1. Al₈Te₄SeS₃, two-dimensional crystal: r2SCAN (remark: doubtful: the cell and its end members may not have kept one structure) ΔE_mix vs. isostructural 2D Al₂TeSe and 2D Al₂TeS -0.668 meV/atom
2. Al₆Te₃Se₂S, two-dimensional crystal: MACE-MPA-0 (machine-learned potential) (remark: doubtful: the cell and its end members may not have kept one structure) ΔE_mix vs. isostructural 2D Al₂TeSe and 2D Al₂TeS -2.826 meV/atom
3. Al₄Te₂SeS, two-dimensional crystal: LDA (remark: doubtful: it includes the strain energy of another functional's geometry) ΔE_mix vs. isostructural 2D Al₂TeSe and 2D Al₂TeS -0.515 meV/atom
4. Al₈Te₄Se₃S, two-dimensional crystal: optB86b-vdW (remark: doubtful: it includes the strain energy of another functional's geometry) ΔE_mix vs. isostructural 2D Al₂TeSe and 2D Al₂TeS -0.633 meV/atom